Task: estimate the HSE result for RbVSe2 (I-4m2, no. 119).
Answer: highest spin moment of any atom 1.962 μB

Q: What does r²SCAN give for CsLiMnTe2 (I-4m2, no. 119) (+1.6% biaxial strain in the (001) plane, other dimensions held) (remark: not the ground state)?
A: The highest spin moment of any atom is 4.572 μB, the energy difference ΔE with respect to the unstrained lattice is 2.698 meV atom⁻¹ and the average in-plane stress (tensile positive) is 0.787 GPa.

Q: What does GGA-PBEsol give for PdRuF6 (R-3, no. 148) (+1% biaxial strain in the (0001) plane) (remark: doubtful: a reported test of magnetic order or of stability may not show what is said of it)?
A: The highest spin moment of any atom is 1.057 μB.

Task: estimate the MGGAC result for defect chalcopyrite MnGa2S4.
Answer: highest spin moment of any atom 4.460 μB

Q: What does PBEsol+SOC give for Ag2MnGeS4 (I-4)?
A: The highest spin moment of any atom is 4.142 μB and the maximum absolute m_orb over all atomic sites is 0.002 μB.

Task: estimate the HSE result for MnCd3Se4 (P-42m).
Answer: highest spin moment of any atom 4.484 μB

Task: estimate the LDA+U result for Na3UO4 (I4/mmm, no. 139).
Answer: highest spin moment of any atom 1.077 μB

Q: What does HSE give for Lu2CrAuC (P4/mmm, no. 123) (at 4 GPa) (remark: doubtful: differences from other cells or methods may come from unequal k-meshes, smearings or other settings)?
A: The highest spin moment of any atom is 2.643 μB.